Calculations on Ti segregated to the Σ11 (113)[1-10] symmetric tilt GB in face-centred cubic Rh (1.19 solute atoms/nm²) with RPBE (remark: the same calculation in r2SCAN missed its lab check) yield a ΔE_seg of the lowest-energy segregation site vs. the most stable bulk Rh site (negative = favourable) of -0.04 eV. Calculations on C diffusion along the coincidence interface of Rh(111) with β-Si3N4(0001) (25:3 heterointerface supercell, azimuthal angle 30°, misfit strain of 2% and 2% accommodated in Si3N4) with RPBE (remark: the same calculation in r2SCAN missed its lab check; an idealized interface) yield a segregation energy relative to the most stable site in bulk Rh (negative = favourable) of -0.86 eV. With RPBE, we obtain for C diffusion along the coincidence interface of Rh(111) with Si-terminated 3C-SiC(111) (matched at 4:3 surface cells, rotated by 30°, SiC strained by 0.7% and 0.7%) (remark: the same calculation in r2SCAN missed its lab check; an idealized interface) a segregation energy relative to the most stable site in bulk Rh (negative = favourable) of -0.37 eV. Calculations on O diffusion along the coincidence interface of Rh(111) with Ta-terminated WC-type TaN(0001) (16:13 heterointerface supercell, azimuthal angle 13.9°, misfit strain of 1.5% and 1.5% accommodated in TaN) with RPBE (remark: the same calculation in r2SCAN missed its lab check; an idealized interface) yield a segregation energy relative to the most stable site in bulk Rh (negative = favourable) of -3.55 eV.